DFT results

According to DFT (r2SCAN), O6 Pb2 Sb1 Y1 in No. 225 (remark: doubtful) has a hole mass (harmonic mean over directions) of 1.659 m_e.
At the DFT (r2SCAN) level, CsAgBr2 in P4/nmm shows a hole mass (harmonic mean over directions) of 1.060 m_e, a shear modulus (Hill average) of 4.52 GPa, a Young's modulus (Hill average) of 12.49 GPa, an elastic constant C11 of 23.18 GPa and an elastic constant C12 of 21.84 GPa.
At the DFT (r2SCAN) level, zircon-type YbVO$_{4}$ (remark: doubtful) shows a hole mass (harmonic mean over directions) of 4.212 m_e.
At the TM level, Ba1 Mg2 O3 in No. 71 shows a hole mass (harmonic mean over directions) of 0.910 m_e.
At the DFT (PBEsol) level, SiN2 in Pa-3 (+1.2% uniaxial strain along [001]) (remark: doubtful) shows a hole mass (harmonic mean over directions) of 0.699 m_e.
At the DFT (PBEsol) level, 4H-ZnS in No. 186 (+5.4% shear strain between [0001] and [1-100]) shows a hole mass (harmonic mean over directions) of 0.412 m_e, an energy relative to the unstrained cell of 5.110 meV/atom and a shear stress of 1.575 GPa. As measured, unstrained ZnS (phase not stated) has a hole mass of 0.57 m_e (weighted average).
According to DFT (LDA), Ga1 Nb1 O6 Pb2 in No. 225 has a hole mass (harmonic mean over directions) of 0.456 m_e.
At the SCAN level, Cd1 Se2 Te1 Zn2 in No. 156 (remark: doubtful: the gap is so narrow that the bands may be inverted) shows a hole mass (harmonic mean over directions) of 0.234 m_e.
According to DFT (PBEsol), tetragonal CsAuBr3 perovskite in I4/mmm (-1.6% biaxial strain in the (001) plane) (remark: doubtful: the gap is so narrow that the bands may be inverted) has a hole mass (harmonic mean over directions) of 0.101 m_e.
According to rev-vdW-DF2, Br1 H2 La1 in No. 166 (on the lattice of LaH2I) has a hole mass (harmonic mean over directions) of 0.637 m_e, an elastic constant C11 of 86.37 GPa, an elastic constant C12 of 20.19 GPa, an elastic constant C13 of -2.01 GPa and an elastic constant C33 of -1.93 GPa.
At the MS-B86bl level, O8 Si2 Sn1 Zr1 in No. 82 (+3% biaxial strain in the (001) plane) (remark: doubtful) shows a hole mass (harmonic mean over directions) of 3.434 m_e.
At the BLYP level, As2 Ba3 S8 in No. 164 (+1.5% biaxial strain in the (0001) plane) shows a hole mass (harmonic mean over directions) of 0.876 m_e.
At the rev-vdW-DF2 level, SnTeS4 in P-1 (-0.5% biaxial strain in the (100) plane) shows a hole mass (harmonic mean over directions) of 0.900 m_e, an energy relative to the unstrained cell of 0.317 meV/atom and a mean in-plane stress, positive in tension of -0.330 GPa.
According to DFT (r2SCAN), Ba1 In4 O7 in No. 59 (remark: doubtful) has a hole mass (harmonic mean over directions) of 3.181 m_e.
At the DFT (r2SCAN) level, Cu1 Ge1 La3 S7 in No. 173 shows a hole mass (harmonic mean over directions) of 1.341 m_e.
At the DFT (r2SCAN) level, Au5 S4 Y1 in No. 2 shows a hole mass (harmonic mean over directions) of 0.807 m_e.